GGA-PBEsol run on corundum-type In2O3 (space group R-3c), (0001) surface, 7.4 Å film finished: electron affinity (EA) = 5.52 eV [experiment: In2O3 (Ia-3): electron affinity 4.5 eV]
GGA-PBE run on rock-salt TbSe (space group Fm-3m) finished: magnetic moment per atom = 2.79 μB per atom
GGA-PBEsol run on indium gallium aluminum phosphide (In3GaAl2P6) (space group P3m1), V_In⁰ defect (site 1 of 3), 36-atom cell (remark: doubtful) finished: computed widest band gap in the vicinity of the Fermi level = 0.326 eV
GGA-PBEsol run on HfTiRuCu intermetallic (space group P4mm), (110) facet, 4.4 Å film finished: density of states N(E) averaged over approximately EF ± 0.2 eV = 0.848 states/eV per atom
rev-vdW-DF2 run on tantalum tungsten telluride (TaWTe4) (space group P-6m2) (remark: doubtful: the average over energy may be far from the value at the Fermi level itself, and can even change the other way) finished: density of states N(E) averaged over approximately EF ± 0.4 eV = 0.438 states/eV per atom
r²SCAN run on zinc-blende SnC (space group F-43m), (110) surface, 9.0 Å film, hydrogen-capped (remark: doubtful: it includes the strain energy of another functional's geometry) finished: γ (relative to bulk and molecular H2) = -0.167 J m-2
MACE-MPA-0 (machine-learned potential) run on scandium aluminum nitride (ScAlN2) (space group I41/amd), (001) facet, 6.3 Å film finished: surface energy σ = 1.25 J m-2
GGA-PBEsol run on monteponite (CdO), (110) facet, 11.7 Å film finished: nearest-neighbor distance averaged over all atoms = 2.288 Å, film thickness (nucleus to nucleus) = 9.773 Å, min. internuclear distance = 2.244 Å
HSE06@PBE run on indium gallium selenide (InGa3Se4) (space group Cm), ultrathin sheet, 1 layer finished: computed lowest direct band-gap energy E_dir = 2.705 eV
PBE+D3(BJ) run on HfSn2S4Se2 (space group Cm) finished: computed energy gap = 0.59 eV
GGA-PBEsol run on LaYAl4 intermetallic (space group I-4m2) finished: density of states N(E) averaged over approximately EF ± 0.4 eV = 0.577 states/eV per atom
SCAN run on zinc-blende AlP, (110) facet, 17.4 Å film finished: electron affinity (EA) = 4.46 eV